SrCuGe in P4/nmm, Au substituting for Cu, 1 in 8
functional: HSE06 hybrid DFT
remark: doubtful: it includes the strain energy of another functional's geometry
substitution energy E_sub: -0.33 eV

Mg₂NiGa₈ in No. 65
functional: HSE06 hybrid DFT
N(E) within ~0.4 eV of E_F: 0.305 states/eV per atom